{"compound": "cubic double perovskite Ba2HoTaO6", "method": "r2SCAN shifted to the HSE06 gap", "remark": "4f levels left out", "refractive index extrapolated to infinite wavelength": 2.01, "optical permittivity ε_opt": 4.05, "RI at 589 nm": 2.05, "reciprocal dispersive power": 37, "optical absorption edge at 1 μm⁻¹ (direct transitions only) [eV]": 5.21, "calculated absorption onset relative to the band gap [eV]": 0.22}